Computed values

the Ca5VO6(10-1) surface (space group C2/m, no. 12) (Ca5VO6 termination above Ca5VO6, from the bulk band edges) was studied in r2SCAN+U, where its VBM depth below vacuum equals 2.25 eV. the La2Au5Al8Si2(010) surface (space group Cmmm, no. 65) (La termination above Si and, on the other side, Au termination above 2 Al, Au, 2 Al, Au and 2 Al) was studied in DFT (r2SCAN), where its average surface energy equals 1.40 J/m^2 and its average of the principal surface stresses (mean of both faces, tension positive) equals 0.7 N/m. The Cd_In–Sn_In complex in ZB indium monophosphide was studied in DFT (r2SCAN), where its lowest energy found at a separation of 5.91 Å relative to the nearest-neighbor pair (charge state 0) equals 0.10 eV. Within r2SCAN+rVV10 with HSE06 band edges, Co on Zn's site in HgZnTe2 (space group P-4m2) is found to have an unpaired electron count at charge 0 of 3 and an unpaired electron count at charge -1 of 2.